According to DFT (PBEsol), Ga at the Si position (GaSi) in Ge1 Si1 Ti2 (space group Pmmm) (substituted fraction x = 1/8) has a lattice parameter a of 3.647 angstrom, a b-axis length of 3.779 angstrom, a c of 4.322 angstrom, a mean dopant-site bond length (CN = 12) of 2.784 angstrom and a volumetric strain based on volume per atom of 0.264 %.

According to PBE+D3(BJ), As at the Se position (AsSe) (next to 2 Hf and 1 Sn) in Hf1 Se4 Sn1 (space group P2/m) (substituted fraction x = 1/16) has a lattice parameter a of 5.864 angstrom, a b-axis length of 3.788 angstrom, a c of 6.831 angstrom, a mean dopant-site bond length (CN = 3) of 2.672 angstrom and a volumetric strain based on volume per atom of 0.537 %.

Experimentally, ScBi (Fm-3m) has a = 5.954 Å (NaCl type, X-ray diffraction). According to DFT (PBEsol), rock-salt scandium bismuthide has a lattice parameter a of 5.936 angstrom, a ρ_calc of 8.065 g/cm³, a nearest-neighbor distance averaged over all atoms of 2.968 angstrom and a smallest interatomic separation of 2.968 angstrom.

According to DFT (PBE), In at the Ge position (InGe) in ilmenite-type zinc metagermanate (space group R-3) (substituted fraction x = 1/8) has a lattice parameter a of 5.099 angstrom, a c of 14.09 angstrom, a mean dopant-site bond length (CN = 6) of 2.159 angstrom and a volumetric strain based on volume per atom of 2.254 %.

According to DFT (PBEsol), Mg2 Se1 Te3 Zn2 (space group Pm) (+2% biaxial strain in the (001) plane (hexagonal {0001})) has a lattice parameter a of 7.508 angstrom, a b-axis length of 4.413 angstrom and a c of 7.618 angstrom.

According to PBE+D3(BJ), S3 Se1 W2 (space group Pmn21) has a lattice parameter a of 3.184 angstrom, a b-axis length of 5.509 angstrom, a c of 12.32 angstrom, a ρ_calc of 8.344 g/cm³, a nearest-neighbor distance averaged over all atoms of 2.427 angstrom and an average spacing between neighboring layers of 6.160 angstrom.

As measured, SrGa2 (P6/mmm) has a = 4.344, c = 4.732 Å (AlB2 type). At the DFT (PBEsol) level, strontium digallide (space group P6/mmm) shows a lattice parameter a of 4.307 angstrom and a c of 4.733 angstrom.

At the PBE+D3(BJ) level, Ti substituting for Zr in ZrCl3 (space group P63/mcm) (16.7% Ti) shows a lattice parameter a of 6.318 angstrom, a c of 5.970 angstrom, a mean dopant-site bond length (CN = 6) of 2.461 angstrom and a volumetric strain based on volume per atom of -1.030 %.

Experiment gives ScCu2In (Fm-3m) a = 6.362 Å (MnCu2Al type). At the DFT (PBEsol) level, Heusler ScCu2In shows a lattice parameter a of 6.317 angstrom, a ρ_calc of 7.560 g/cm³, a nearest-neighbor distance averaged over all atoms of 2.735 angstrom and a smallest interatomic separation of 2.735 angstrom.

At the DFT (PBEsol) level, Rh at the Pt position (RhPt) in O6 Pt1 Sr4 (space group R-3c) (substituted fraction x = 1/4) shows a lattice parameter a of 9.689 angstrom, a c of 11.84 angstrom, a mean dopant-site bond length (CN = 6) of 2.044 angstrom and a volumetric strain based on volume per atom of -0.320 %.

At the DFT (PBE) level, Ga3AlAs2Sb2 (space group P3m1) shows a lattice parameter a of 4.215 angstrom, a c of 13.90 angstrom, a ρ_calc of 4.889 g/cm³, a nearest-neighbor distance averaged over all atoms of 2.545 angstrom and a smallest interatomic separation of 2.497 angstrom.

According to DFT (PBEsol), S at the P position (SP) (next to 6 Nb) in As2 Nb3 P2 Ta1 (space group Cm) (25% S-doped) has a lattice parameter a of 11.95 angstrom, a b-axis length of 3.346 angstrom, a c of 6.789 angstrom, a mean dopant-site bond length (CN = 6) of 2.525 angstrom and a volumetric strain based on volume per atom of -0.328 %.

When YVO4 (I41/amd) is measured, a = 7.133, c = 6.291 Å (zircon, single crystal). According to DFT (PBEsol), YVO4 (space group I41/amd) has a lattice parameter a of 7.099 angstrom and a c of 6.234 angstrom.

At the DFT (PBEsol) level, Zn at the Ag position (ZnAg) (3-fold site) in silver sulfide (space group Cmcm) (substituted fraction x = 1/16) shows a lattice parameter a of 4.718 angstrom, a b-axis length of 6.765 angstrom, a c of 7.073 angstrom, a mean dopant-site bond length (CN = 3) of 2.347 angstrom and a volumetric strain based on volume per atom of -2.960 %.

According to DFT (PBEsol), Si at the Ga position (SiGa) (site 1 of 3) in Al1 Ga3 N3 P1 (space group P3m1) (8.33% Si-doped) has a lattice parameter a of 3.315 angstrom, a c of 11.04 angstrom, a mean dopant-site bond length (CN = 3) of 1.839 angstrom and a volumetric strain based on volume per atom of -0.486 %.

In experiments on ScAsO4 (I41/amd), a = 6.71, c = 6.113 Å (zircon). At the DFT (PBE) level, zircon-type scandium arsenate (space group I41/amd) shows a lattice parameter a of 6.825 angstrom, a c of 6.188 angstrom, a ρ_calc of 4.237 g/cm³, a nearest-neighbor distance averaged over all atoms of 1.794 angstrom and a smallest interatomic separation of 1.717 angstrom.

According to DFT (PBE), Al at the Mg position (AlMg) in Hf1 Mg1 O7 Si2 (space group C2) (substituted fraction x = 1/4) has a lattice parameter a of 6.548 angstrom, a b-axis length of 8.538 angstrom, a c of 4.690 angstrom, a mean dopant-site bond length (CN = 6) of 1.987 angstrom and a volumetric strain based on volume per atom of -1.589 %.

At the DFT (PBEsol) level, In1 Li1 O1 (space group P4/mmm) shows a lattice parameter a of 2.981 angstrom and a c of 4.459 angstrom.

At the DFT (PBEsol) level, Al3 Ga3 P4 Sb2 (space group Pmm2) shows a lattice parameter a of 4.009 angstrom, a b-axis length of 12.04 angstrom and a c of 5.669 angstrom.

According to r2SCAN+D3(BJ), As at the Se position (AsSe) (site 4 of 4) in Hf2 S2 Se4 Zr1 (space group Cm) (substituted fraction x = 1/12) has a lattice parameter a of 13.71 angstrom, a b-axis length of 3.713 angstrom, a c of 8.797 angstrom, a mean dopant-site bond length (CN = 3) of 2.653 angstrom and a volumetric strain based on volume per atom of -1.241 %.

At the DFT (PBE) level, a (001) film of Cu2Sb (about 12 Å thick) shows a lattice parameter a of 4.033 angstrom, a nearest-neighbor distance averaged over all atoms of 2.615 angstrom and a separation of the outermost nuclei along the surface normal of 10.08 angstrom.

Experimentally, Li2ZrTeO6 (R3) has a = 5.172, c = 13.847 Å (X-ray diffraction). According to DFT (r2SCAN), Li2ZrTeO6 (space group R3) has a lattice parameter a of 5.167 angstrom and a c of 13.90 angstrom.

According to DFT (PBEsol), Ag1 Cu2 Sn2 (space group C2/m) has a lattice parameter a of 8.753 angstrom, a b-axis length of 3.333 angstrom, a c of 6.858 angstrom, a ρ_calc of 8.888 g/cm³, a nearest-neighbor distance averaged over all atoms of 2.638 angstrom and a ∠(a, c) of the conventional cell of 118.1 degrees.

At the PBE+D3(BJ) level, Sc substituting for Nb in NbWS4 (space group P-6m2) (25% Sc) shows a lattice parameter a of 3.247 angstrom, a c of 12.00 angstrom, a mean dopant-site bond length (CN = 6) of 2.505 angstrom and a volumetric strain based on volume per atom of 1.594 %.